{"compound": "alpha-LiAlO2", "space_group": "R-3m", "system": "at 3 GPa", "method": "GW (G₀W₀@PBE)", "computed Eg [eV]": 9.49}
{"compound": "rock salt BaS", "experiment": "band gap = 4.0 eV", "method": "DFT-PBE", "computed Eg [eV]": 2.17}
{"compound": "zinc-blende BP", "space_group": "F-43m", "system": "+1.12% shear strain between [110] and [001]", "experiment": "unstrained BP (F-43m): band gap = 2.0 eV (298 K)", "method": "r2SCAN+D4", "computed Eg [eV]": 1.37}
{"compound": "beta-BeO", "experiment": "BeO (adamantine): band gap = 10.5 eV (300 K)", "method": "DFT-r2SCAN", "computed Eg [eV]": 7.94}
{"compound": "Cs3RbI4", "space_group": "Pm-3m", "method": "DFT-PBEsol", "computed Eg [eV]": 3.81}
{"compound": "LiNi2Si", "space_group": "Fm-3m", "method": "WC", "computed Eg [eV]": 0.00}
{"compound": "ordered ZnS0.5Te0.5", "space_group": "R3m", "system": "uniaxially strained by -0.5% along [0001]", "experiment": "unstrained ZnS0.5Te0.5 (alloy): band gap = 2.36 eV", "method": "HSE06@PBE", "computed Eg [eV]": 1.13}
{"compound": "rock salt CaSe", "system": "under 3 GPa pressure", "experiment": "CaSe (NaCl type, Fm-3m) at ambient pressure: band gap = 3.85 eV (single crystal, 2 K, indirect, X conduction band to Gamma valence band)", "method": "DFT-HSE06", "computed Eg [eV]": 2.86}